First-principles data

According to r2SCAN, the Σ15 (5-12)[11-2] symmetric tilt grain boundary in fluorite CoSi2 (remark: a lower structure may exist) has a shortest Co-Co contact of 2.60 Å, a min. Co-Si interatomic distance, d$_{min}$ of 2.13 Å and a shortest Si-Si contact of 2.26 Å.